Formula & System & Functional & Remark & Optical permittivity along b \\
\hline
anatase TiO2 with 2 La for Ti and 1 W for Ti in 8 formula units & lowest arrangement found, stress-free, space group P1, the ideal anatase cell's axes a ≤ b & PBEsol on r2SCAN+rVV10 geometries & this method missed its lab check; the anatase cell is probably only metastable; the anatase cell is partly reconstructed & 4.94 \\